| Compound | System | Theory | Remark | Passivation reaction energy (negative if exothermic) exchanging atoms with F2 molecules and O2 molecules (Fermi level at mid-gap of monolayer WS2) [eV] |
|---|---|---|---|---|
| O dangling bond (backed by two Hf) with F in place of the O near the interface of amorphous HfO2 on monolayer WS2 | in the amorphous HfO2, 1.2 Å away from interface 1 | HISS | one site in one model; not checked against measurements | -2.31 |